First-principles data

Al6W [Cmcm, #63] by r2SCAN meta-GGA => rigidity modulus 56 GPa, Young's modulus 142 GPa
VNi14Si [P4/mmm], (101) surface by r2SCAN meta-GGA (remark: on the VNi7 side of (101), with the saddle 0.31 eV below the gas) => DFT-r2SCAN reaction barrier for NH3 dissociation starting from the free molecule and clean surface 0.00 eV
Ni3CoSb4 [Pmma, #51] by r2SCAN meta-GGA => net magnetization 0.0 μ_B/atom
RuNbAs [Pnma, #62], neutral Nb vacancy, in the niobium-rich limit by r2SCAN meta-GGA => ΔE_f 1.9 eV
rock-salt CaS [Fm-3m], (100) surface by r2SCAN+rVV10 => surface energy γ 0.6 J/m2
Sr3Ge2Sb4 [P2_1/c, #14] by r2SCAN meta-GGA => formation enthalpy -0.8 eV atom⁻¹
Hf2ScN [P3m1, #156] by r2SCAN meta-GGA => formation enthalpy -1.1 eV atom⁻¹
InGaO3 [R3c] by r2SCAN meta-GGA => net magnetization 0.0 μ_B/atom